Compound & Space group & Case & Theory & Remark & Si-29 contact hyperfine constant [MHz] & ²⁹Si dipolar hyperfine coupling T (A∥ = a$_{iso}$ + 2T) [MHz] \\
\hline
diamond cubic Si & Fd-3m & Mg on Si's site, charge +1, spin 3/2, about Td symmetry, nucleus: Si with 4 Si at 2.35 to 2.36 Å, 7.73 Å from the atom with the most spin, mean of 12 alike & PBEsol on HSE06 geometries & a mean over unlike nuclei or directions; the isotropic part lacks core polarization & -1.70 & -0.78 \\